DFT results

According to r2SCAN+rVV10 shifted to the HSE06 gap, Cs3 Ho1 Se6 Y2 [C2/m] has a long-wavelength refractive index of 2.27, a high-frequency dielectric constant of 5.16, a real part of the complex refractive index at 589 nm of 2.41, a long-wavelength birefringence of 0.062, a birefringence at a wavelength of 589 nm of 0.087 and an Abbe value of 11.

According to r2SCAN+rVV10, C17H14O2 [Cc] has an effective hole mass along the crystallographic c axis of 2.6 m0, an effective hole mass mh along the reciprocal axis a* of 14 m0 and a b-axis hole mass mh,b of 42 m0.

According to DFT (r2SCAN), Ca2 N3 Re1 [C2/c] has a ρ × λ (worst axis) of 217 ×10⁻¹⁶ Ω m².

According to DFT (r2SCAN), FeRu2Al3 [P4/mmm] has a ρ × λ (worst axis) of 22.5 ×10⁻¹⁶ Ω m².

According to r2SCAN+rVV10, Br4 Hg1 In4 [C2/m] has a volume per atom of 33.6 Å3/atom.

At the r2SCAN+rVV10 shifted to the HSE06 gap level, monoclinic titanium tetrabromide shows a long-wavelength refractive index of 1.98, a high-frequency dielectric constant of 3.93, a real part of the complex refractive index at 589 nm of 2.08, a long-wavelength birefringence of 0.001, a birefringence at a wavelength of 589 nm of 0.001 and an Abbe value of 12.

At the hybrid DFT (HSE06) level, Ba5 Ca2 Nb3 O15 [I4/m] shows a calculated band gap in one spin channel of 4.60 eV.

At the DFT (r2SCAN) level, La4CoZn [F-43m] shows an interband imaginary permittivity ε″ at 3 eV of 12 and an interband imaginary permittivity ε″ at 5 eV of 4.7.

At the r2SCAN shifted to the HSE06 gap level, Sr2InReN4 [P-1] shows a long-wavelength refractive index of 2.56, a high-frequency dielectric constant of 6.55, a real part of the complex refractive index at 589 nm of 2.88, a long-wavelength birefringence of 0.123, a birefringence at a wavelength of 589 nm of 0.258 and a direct optical absorption onset E_onset at 1 μm⁻¹ of 2.42 eV.

At the DFT (r2SCAN) level, In1 Mg5 Sn2 [Immm] shows an average Bader volume per Mg atom of 10.7 Å3, an average Bader volume per In atom of 37.6 Å3 and an average Bader volume per Sn atom of 46.5 Å3.

At the DFT (r2SCAN) level, O7 Sc3 Ta1 [Cmcm] shows a bulk modulus K of 187 GPa.

At the DFT (r2SCAN) level, Heusler Co2HfGa shows a modulus of rigidity of 95.3 GPa, a Young's modulus of 239 GPa, a Poisson ratio (ν) of 0.26, a mass per unit volume of 11.1 g/cm^3, a bulk modulus B of 164 GPa and an A^U of 0.16.

At the r2SCAN shifted to the HSE06 gap level, Ca3 Ce2 N6 Th1 [C2/m] shows a calculated absorption onset relative to the band gap of 0.12 eV, a direct optical absorption onset E_onset at 10 μm⁻¹ of 2.68 eV, an α at 589 nm (direct transitions only) of 0.00 per μm and an ideal PCE at 0.5 μm absorber thickness (direct transitions only) of 12.7 %.

According to DFT (r2SCAN), Ba6Ge2O [P21/c] has a 11 component of the elastic stiffness tensor in Voigt notation of 40.8 GPa, a 12 component of the elastic stiffness tensor in Voigt notation of 17.7 GPa, a 13 component of the elastic stiffness tensor in Voigt notation of 16.8 GPa, a 22 component of the elastic stiffness tensor in Voigt notation of 29.8 GPa, a 23 component of the elastic stiffness tensor in Voigt notation of 14.6 GPa and a 33 component of the elastic stiffness tensor in Voigt notation of 36.3 GPa.

According to r2SCAN+rVV10, Au2 Na1 Rb3 Sb2 [Pm] has an EFG Vzz (Na) of 0.159 ×10²¹ V/m², a Na quadrupolar asymmetry parameter ηQ of 0.76, a magnitude of the Na quadrupole coupling constant of 0.400 MHz and a position of the highest-frequency peak in the sodium NQR spectrum of 0.219 MHz.

At the DFT (r2SCAN) level, Ir1 Ru1 Si2 Sr2 [P-4m2] (remark: metallic, and in good metals electrons carry most of the heat) shows a bulk/shear modulus ratio of 1.13, a P-wave velocity VP of 3.79 km/s, a sound velocity vT (shear mode) of 2.41 km/s, an average sound velocity of 2.65 km/s, a Debye temperature (ΘD) of 271 K and an amorphous limit of the lattice thermal conductivity of 0.56 W/m·K.